At the transition-state theory on optB88-vdW//r2SCAN+rVV10 level, bis(ethylbenzene)molybdenum adsorbed on a full inhibitor layer of bis(dimethylamino)dimethylsilane (bound by SiMe2(NMe2)2 → SiC6H17N2* + ½ H2; 2.0 per nm²), less one molecule per cell, on bare molybdenum(110) (1.54 nm² cell) (remark: not checked against measurements; a structure isn't fully relaxed; with estimated vibrations) shows a Arrhenius activation energy of molecular desorption (250 °C) of 2.44 eV, a log10 of the rate constant of molecular desorption in s⁻¹ (150 °C) of -10.0, a log10 of the rate constant of molecular desorption in s⁻¹ (250 °C) of -4.4 and a log10 of the rate constant of molecular desorption in s⁻¹ (350 °C) of -0.7.
According to DD-RSH-CAM, a Ba atom occupying a Hf lattice site in ferroelectric orthorhombic HfO₂ has a transition level above valence band (0/-1) of 1.76 eV, a transition level below conduction band (0/-1) of 5.34 eV, a transition level above valence band (-1/-2) of 2.22 eV and a transition level below conduction band (-1/-2) of 4.88 eV.